Within MACE-MPA-0 (machine-learned potential), CaAl2P2 in P63/mmc (remark: without LO-TO splitting) is found to have a highest-frequency Γ mode without LO–TO splitting of 403 cm⁻¹.